Calculated properties

| formula | symmetry | method | remark | slowest magnon speed [km/s] |
|---|---|---|---|---|
| Ba₂MnZrSe₅ | Cmc2₁ | DFT-r2SCAN | - | 0.11 |
| BaNdFe₂O₅ | Pmma | DFT-r2SCAN | - | 13 |
| VRhPdCu | P4mm | DFT-r2SCAN | - | 26 |
| Fe₂AuAl₃ | P4/mmm | DFT-r2SCAN | With all its spins parallel, the crystal lies 40 meV per spin above this order in r2SCAN, which is far less than in the model. So its spins don't follow the model, and none of these values can be relied on | 93 |
| V₂PdPt | Cmmm | DFT-r2SCAN | The state that began with all its spins parallel has lost its moments, and lies 57 meV per spin above this order in r2SCAN, which is far less than parallel spins do in the model. So its spins don't follow the model, and none of these values can be relied on | 58 |
| CsFeP₂S₇ | C2 | DFT-r2SCAN | - | 0.56 |
| Mg14NiCrO16 | Pmmm | DFT-r2SCAN | - | 0.22 |
| Rb₂CrMoN₄ | R3 | DFT-r2SCAN | - | 17 |
| Zr₂Co₂In | P4/mbm | DFT-r2SCAN | - | 44 |
| HfTi₂Ta | P4/mmm | DFT-r2SCAN | The state that began with all its spins parallel has lost its moments, and lies 83 meV per spin above this order in r2SCAN, which is far less than parallel spins do in the model. So its spins don't follow the model, and none of these values can be relied on | 33 |
| LaFeN3 | C2/m | DFT-r2SCAN | - | 3.5 |
| CrTiV2O6 | R3 | DFT-r2SCAN | - | 17 |
| LiY₂MnS₅ | Cmc2₁ | DFT-r2SCAN | - | 1.1 |
| Ca₃Mn₂O₆ | I4/mmm | DFT-r2SCAN | - | 0.85 |
| Co2IrO6 | P42/mnm | DFT-r2SCAN | - | 9.9 |
| MgCrRu₂ | P4/mmm | DFT-r2SCAN | - | 6.4 |
| MgV2O4 | P-1 | DFT-r2SCAN | - | 3.0 |
| Cu₂ZnIrO₆ | P1 | DFT-r2SCAN | - | 21 |
| pyrochlore Cd₂Ru₂O₇ | - | DFT-r2SCAN | - | 25 |
| Ti6CuZn5 | Cmmm | DFT-r2SCAN | - | 44 |